Calculated properties

1. Ga6Ag5Mg(010) surface (C2/m), 4.4 Å film: HSE work function 4.6 eV
2. ZrTiAs2 (R3m), (11-20) surface, 3.7 Å film: BLYP work function 3.8 eV
3. B19 PtV(001) surface (Pmma), 4.7 Å film: BEEF-vdW work function 5.3 eV
4. Bi2Ag2Sr(100) surface (P4/nmm), 4.7 Å film: r²SCAN (remark: doubtful) work function 3.6 eV
5. AlIrMo, (001) surface slab, about 11 Å thick ({10-10} on the underlying hexagonal axes): HSE work function 5.0 eV
6. Bi2In6Ni(10-10) surface (P-62m), 6.9 Å film: LDA work function 4.3 eV
7. Sn5GaMg4(101) surface (P4/mmm), 9.9 Å film: r²SCAN work function 3.8 eV
8. YScSi (I4/mmm), (100) surface, 8.3 Å film: r²SCAN+D3(BJ) work function 3.3 eV
9. PtPd4Bi, (010) film, about 8 Å thick (on the ordered crystal's own axes), with Zn for the outermost Pd: HSE12 (remark: doubtful) work function 4.0 eV
10. AlScGe(100) surface (P4/nmm), 11.6 Å film: GGA-PBEsol work function 3.9 eV
11. CaMgLa2 (P4mm), (110) surface, 7.8 Å film: r²SCAN work function 2.8 eV
12. Co8Si(110) surface (I4/mmm), 15.6 Å film: r²SCAN work function 4.4 eV
13. TaN (P-62m), (10-10) surface, 12.0 Å film: GGA-PBEsol work function 4.5 eV [lab value: TaN (phase not stated): work function = 4.3 eV (film, approximate, gate metal)]
14. germanium monosulfide (GeS), N incorporated on the S sublattice (N_S) in a sheet, 6.25% N: GGA-PBEsol (remark: doubtful: a missing or small moment may come from starting with too little spin, or none) work function 5.9 eV
15. TiTa2NbMo4 (R-3m), (11-20) surface, 11.3 Å film: r²SCAN work function 4.6 eV
16. Sn4CuCo2(10-11) surface (R-3m), 10.5 Å film: vdW-DF-C09 work function 4.3 eV